First-principles data

Task: estimate the HSE06-D3(BJ)//r²SCAN+rVV10 with a ωB97M-V cluster correction result for the etch step (*Ge)(*GeF)2GeF + HCl(g) → (*Ge)(*GeF)GeClF + *GeHF (HCl breaking the Ge-Ge chain bond) on F-Ge(110) surface with each top Ge atom singly terminated (1.36 nm² slab model) (remark: not checked against measurements).
Answer: E_ads of the reactant (negative if bound) -0.30 eV and ΔE_rxn from isolated reactants to product 0.48 eV

Task: estimate the HSE06 ΔSCF on r²SCAN+rVV10 geometries result for a Cl atom (bonded to Al, and to Zn of the surface; Cl-Al 2.38 Å, Cl-surface Zn 2.30 Å) of intact adsorbed AlCl3 on hydroxylated wurtzite ZnO(0001) (5.6 bridging OH/nm²) (adsorption density 0.92 nm⁻²) (remark: not checked against measurements; the slab has an unscreened polarization field; partly dissociated, with a bond stretched by over 18%; at best metastable, as a reacted form is lower; a bond of the surface opens).
Answer: Cl 2p3/2 core-level shift (CLS) from the line of Cl bound to Al in gas-phase AlCl3 -4.35 eV

Task: estimate the DD-PBE0 on HSE06 geometries result for Ge on La's site in hexagonal La2O3 [P-3m1] (charge 0, spin 1/2, about C3v symmetry, nucleus: La with 7 O at 2.38 to 2.76 Å, 5.22 Å from the atom with the most spin, mean of 3 alike) (remark: this charge is never the stable one).
Answer: spin density integrated over the atom's Voronoi cell 0.001 electrons

Q: What does TASK on r²SCAN geometries give for bulk GaSb (F-43m) in which O substitutes for 6.25% of the Sb (N_O = 1.1×10²¹ cm⁻³) (q = 0 dopants in a periodic supercell, undoped-host r2SCAN+rVV10 lattice parameters, 3m site symmetry, scalar-relativistic) (remark: not checked against measurements; another form is close in energy, and other methods may prefer it; its carriers are neither clearly free nor bound)?
A: The host-core-aligned shift of the valence band maximum (VBM) with doping is -0.219 eV, the valence-band-edge spectral weight after doping is 75 % and the percentage contribution of oxygen to the valence band maximum (VBM) is 1.6 %.

Q: What does B2GP-PLYP-D3(BJ)//ωB97X-D3(BJ) give for the gas-phase dissociative electron attachment e⁻ + As(NH2)(OtBu)2 → As(OtBu)2 + NH2⁻ (remark: not checked against measurements)?
A: The minimum energy thermochemically required for the reaction at 0 K is 2.39 eV.

Q: What does rev-vdW-DF2 give for the reaction RhCl(CO)* → RhCl* + CO* on Si-terminated MnP-type RhSi(011) (axes b < a < c) precovered with 3.8 Cl per nm² (1.58 nm² cell) (remark: this method puts whole depositions too far uphill)?
A: The reaction energy E_rxn, non-interacting separate adsorbates is 0.29 eV.

Q: What does rev-vdW-DF2 give for the band of the O-H stretch of OH bonded to Si (one mode per cell) at the reacting site after the step O-Ru(C5H5)* + H2O → O-Ru(OH)* + CpH (earlier: RuCp2 binds at O-H and loses Cp as CpH) on α-cristobalite SiO2(101) surface with 4.9 single silanol groups per nm² (A_cell = 1.6 nm²) (remark: not checked against measurements; the product may have lower forms)?
A: The IR intensity per cell with the field normal to the surface is 14 km/mol.

Q: What does r2SCAN give for an O atom (bonded to 1 In and 2 Ga; 3.67 Å from the defect) at an O vacancy (charge +2; the missing O was bonded to 2 In and 1 Ga; nearest metals In at 2.1 Å, Ga at 2.2 Å, In at 2.5 Å, In at 2.9 Å and In at 3.1 Å) in amorphous In-Ga oxide (In:Ga = 1:2) (remark: not checked against measurements; a learned potential made the glass; includes a lasting rearrangement of the glass; without the cell's charged background, about 0.2 eV higher per unit of positive charge; with the core hole its sign may differ)?
A: The initial-state O 1s core-level shift (CLS) from the mean O binding energy in the defect-free film is -0.16 eV and the initial-state ΔBE(O 1s) vs. the same atom without the defect is 0.09 eV.